Computed values

Crystal & System & Method & Remark & Core-level Ga 2p binding-energy shift (relative to its element's mean in the defect-free film) [eV] \\
\hline
amorphous InGaZnO4 & Ga atom (neighbours O at 1.83, 1.84 and 1.92 Å; H at 1.62 Å; nearest metal In at 3.08 Å; 1.62 Å from the defect) at an O vacancy holding two H (charge +2; as one H on metal and a hydroxyl; the missing O was bonded to 2 In and 1 Ga; nearest metals Ga at 1.8 Å, In at 2.1 Å, In at 3.0 Å, Ga at 3.7 Å and Ga at 3.7 Å) & r2SCAN ΔSCF & not checked against measurements; a learned potential made the glass; without the cell's charged background, about 0.2 eV higher per unit of positive charge & 0.35 \\